| formula | symmetry | functional | remark | formation energy referenced to the Fm-3m phases of Cs3ScF6 and Rb3ScF6 [meV/atom] |
|---|---|---|---|---|
| cesium rubidium scandium fluoride CsRb2ScF6 | #225 | HSE06 | doubtful: the cell and its end members may not have kept one structure | 43.51 |
| cesium rubidium scandium fluoride Cs2RbScF6 | #225 | HSE06 | doubtful: the cell and its end members may not have kept one structure | -32.54 |